BLYP gives GeSi5C5Sn in P3m1 (at 10 GPa) a density of states within about 0.4 eV of the Fermi energy of 0.115 states/eV per atom.

PBEsol predicts that Zn₆Se₂Te₃S in C2 has a density of states within about 0.4 eV of the Fermi energy of 0.293 states/eV per atom.

PBEsol predicts that Al₄Ga₃InSr₂Ba₂ in I4mm has a density of states within about 0.4 eV of the Fermi energy of 0.367 states/eV per atom.

r2SCAN+SOC gives SnHgCu₂S₃Te in Cm a density of states within about 0.4 eV of the Fermi energy of 0.123 states/eV per atom.

HSE06 gives TiV2Mn in Immm a density of states within about 0.4 eV of the Fermi energy of 0.666 states/eV per atom.

r²SCAN gives VCr3 in Fm-3m a density of states within about 0.4 eV of the Fermi energy of 0.578 states/eV per atom, a shear modulus (VRH average) of 106.0 GPa, an E_Hill of 280.6 GPa, a highest Γ-point phonon frequency of the simulation cell of 339.1 cm-1, an alloy formation energy referenced to the Im-3m phases of vanadium and chromium of -65.05 meV atom⁻¹ and a Hill-averaged Poisson ratio of 0.323.

PBEsol predicts that ordered Zr₀.₅Ti₀.₅ in P-6m2 (superlattice with a 3 + 3 repeat) has a density of states within about 0.4 eV of the Fermi energy of 1.312 states/eV per atom, a Drude ħω_p (rms average over x, y and z) of 3.142 eV, a ħω_p,ab of 3.463 eV, a Drude ħω_p (c-axis component) of 2.370 eV, an orientation-averaged ρλ product of 17.33 10⁻¹⁶ Ω m² and an in-plane ρλ product of 14.86 10⁻¹⁶ Ω m².

rev-vdW-DF2 predicts that Rh2PdAuNi4Ge4 in I4mm (-0.8% biaxial strain in the (001) plane) has a density of states within about 0.4 eV of the Fermi energy of 0.308 states/eV per atom.

PBEsol predicts that Pd₁₀TaZr in C2/m has a density of states within about 0.4 eV of the Fermi energy of 0.529 states/eV per atom, a shear modulus (VRH average) of 82.70 GPa, an E_Hill of 218.7 GPa, a Hill-averaged Poisson ratio of 0.322, a speed of sound (longitudinal, polycrystalline) of 5.070 km/s and a speed of sound (shear waves, polycrystal) of 2.597 km/s.

rSCAN predicts that Ru₄Ti₄C₃N in I4mm has a density of states within about 0.4 eV of the Fermi energy of 0.525 states/eV per atom.

r²SCAN gives ZrPtGa2 in Cmcm a density of states within about 0.4 eV of the Fermi energy of 0.382 states/eV per atom.

r²SCAN gives Ca4Au4Bi3As in Imm2 a density of states within about 0.4 eV of the Fermi energy of 0.169 states/eV per atom.

r2SCAN+SOC gives Ag₆TeSe₆ in R-3m a density of states within about 0.4 eV of the Fermi energy of 0.425 states/eV per atom.

r²SCAN gives Sr₂BaSi₆ in R-3 a density of states within about 0.4 eV of the Fermi energy of 0.205 states/eV per atom, a shear modulus (VRH average) of 38.76 GPa, an E_Hill of 95.29 GPa, a highest Γ-point phonon frequency of the simulation cell of 411.8 cm-1, a mixing enthalpy with respect to P-3m1 BaSi₂ and P-3m1 SrSi₂ of 6.031 meV atom⁻¹ and a Hill-averaged Poisson ratio of 0.229.

r²SCAN gives VZrC in I-42d a density of states within about 0.4 eV of the Fermi energy of 0.587 states/eV per atom.

vdW-DF2 gives Au₅V in P2/m (under biaxial strain of -0.75% in the (001) plane) a density of states within about 0.4 eV of the Fermi energy of 0.656 states/eV per atom and a maximum site-projected spin moment of 2.318 μB.

TM predicts that Rh₆Li₃SiGe₂ in Immm (remark: doubtful: the cell isn't fully relaxed) has a density of states within about 0.4 eV of the Fermi energy of 0.265 states/eV per atom and a mixing enthalpy with respect to Fm-3m LiRh₂Ge and Fm-3m LiRh₂Si of 1.886 meV atom⁻¹.

PBEsol gives PtCo₄ in I4/m a density of states within about 0.4 eV of the Fermi energy of 1.150 states/eV per atom, a spin polarization ratio near the Fermi energy of -54.17 % and a maximum site-projected spin moment of 1.705 μB.

r²SCAN gives Sc6PtAuIn4 in I4/mmm a density of states within about 0.4 eV of the Fermi energy of 0.691 states/eV per atom.

PBEsol gives Ta2MnFeRu4 in I4/mmm a density of states within about 0.4 eV of the Fermi energy of 0.875 states/eV per atom, a spin polarization ratio near the Fermi energy of -8.52 %, a shear modulus (VRH average) of 104.0 GPa, an E_Hill of 273.6 GPa, a highest Γ-point phonon frequency of the simulation cell of 257.3 cm-1 and a maximum site-projected spin moment of 3.266 μB.

r2SCAN+rVV10 gives SnZrHf₂Se₈ in C2/m a density of states within about 0.4 eV of the Fermi energy of 0.165 states/eV per atom.

r²SCAN gives La3AlC in Pm-3m a density of states within about 0.4 eV of the Fermi energy of 0.681 states/eV per atom.

r²SCAN gives Pb₂Ru in I4/mcm (lattice fixed to that of RuSn₂) a density of states within about 0.4 eV of the Fermi energy of 0.657 states/eV per atom and a highest Γ-point phonon frequency of the simulation cell of 228.0 cm-1.

HSE06 gives SnCdBa in Cmcm a density of states within about 0.4 eV of the Fermi energy of 0.205 states/eV per atom.